{"compound": "La-doped HfO2/SiO2/Si(001)", "system": "Si dangling bond (backed by three Si) (charge +1; 0.9 Å into the Si from the Si/SiO2 interface at the channel's lower face; nearest its centre are Si at 0.0 Å, Si at 2.3 Å and Si at 2.3 Å) in a stack", "method": "PBEsol on HSE06 geometries", "remark": "atoms' shifts narrowly missed their lab check; one small model of the interface", "initial-state Si 2p BE with the defect minus that without it, for one atom 0.0 Å from the defect center [eV]": 1.44, "initial-state ΔBE(Si 2p) due to the defect (single atom, lower ΔBE of 2 site types 2.3 Å from defect center) [eV]": 0.47, "defect-induced initial-state Si 2p binding-energy shift for one atom 2.3 Å from the defect center (higher-valued of 2 site types at that distance) [eV]": 0.72, "initial-state Si 2p BE with the defect minus that without it, for one atom 2.4 Å from the defect center [eV]": 0.44, "initial-state Si 2p BE with the defect minus that without it, for one atom 3.1 Å from the defect center [eV]": 0.57, "initial-state O 1s BE with the defect minus that without it, for one atom 3.2 Å from the defect center [eV]": 0.34}
{"compound": "N-incorporated SiO2 on Si(110)", "system": "Si dangling bond (backed by three Si, a centre of the Pb family) (charge 0; spin moment 1 μB; 0.8 Å into the Si from the interface; nearest its centre are Si at 0.0 Å, Si at 2.3 Å and Si at 2.3 Å) in a stack", "method": "PBEsol on HSE06 geometries", "remark": "atoms' shifts narrowly missed their lab check; one small model of the interface", "initial-state Si 2p BE with the defect minus that without it, for one atom 0.0 Å from the defect center [eV]": 0.15, "initial-state ΔBE(Si 2p) due to the defect (avg. of 2 atoms, 2.3 Å from defect center) [eV]": 0.03, "initial-state Si 2p BE with the defect minus that without it, for one atom 2.4 Å from the defect center [eV]": 0.03, "initial-state O 1s BE with the defect minus that without it, for one atom 3.1 Å from the defect center [eV]": 0.00, "initial-state O 1s BE with the defect minus that without it, for one atom 3.4 Å from the defect center [eV]": 0.01, "initial-state Si 2p BE with the defect minus that without it, for one atom 3.7 Å from the defect center [eV]": 0.02}